Calculated properties

r2SCAN gives tetragonal intermetallic Lu2NiPd [P4/mmm, #123] a calculated band gap of 0.0 eV.